DFT results

Within DFT (r2SCAN), LaZnGaAl₂ in No. 44 is found to have a density of 5.389 g/cm³, a mean distance to the nearest neighbour of 2.682 Å, a lattice constant a of 4.320 Å, a lattice constant b of 4.355 Å, a lattice constant c of 10.74 Å and a mean distance from the Zn site to its 5 nearest neighbours of 2.557 Å.
RbCdBiBr₃Cl₃ in No. 1 was studied in PBE0+SOC, where its volume equals 37 Å³ per atom.